Computed values

monoclinic SnRhLa (C2/m) by r²SCAN => E_form -0.9 eV/atom
trigonal VTiCSe (P-3m1) by GGA-PBE => E_form -0.8 eV/atom
Li2CuBN2 (C2/m) by r2SCAN+rVV10 => V/N 9 Å³ per atom
LiCu3Se3 (R-3m) by r²SCAN => V/N 18 Å³ per atom
monoclinic PN2H (phosphorus nitride imide) (C2) by r²SCAN => volumetric mass density 1.81 g/cm³, decomposition energy (negative if stable) 110 meV/atom, E_coh per atom 4.19 eV/atom
LaBC5 (Cmcm) by r²SCAN => net spin moment 0.0 μ_B/atom
hexagonal BiRhSc (P-62c) by r²SCAN => V/N 20 Å³ per atom
cubic Rb3SbTe4 (I-43m) by r2SCAN+rVV10 => V/N 41 Å³ per atom